Computed values

## yttrium phosphide Y2P (P4/nmm, tetragonal)
PBEsol results
bulk modulus: 79 GPa

## Sc-Ni compound Sc5Ni (C2/m, monoclinic)
PET-OMat-S (machine-learned potential) results
bulk modulus: 56 GPa

## Pt-Pb compound Pt7Pb (Fm-3m, cubic)
GFN1-xTB (tight binding) results
bulk modulus: 174 GPa

## TaFeAs (P-62m)
PBEsol results
bulk modulus: 242 GPa

## Mn-Ni compound Mn3Ni (I4/mmm, tetragonal)
PET-OMat-S (machine-learned potential) results
bulk modulus: 129 GPa

## BaIn2O4 (I4/mmm), on the lattice of SrIn2O4
rev-vdW-DF2 results
bulk modulus: 148 GPa

## Pd-Co compound PdCo6 (C2/m, monoclinic)
EAM (force field) results
bulk modulus: 175 GPa

## Ca4NiSe5 (R-3m)
MACE-MPA-0 (machine-learned potential) results
bulk modulus: 51 GPa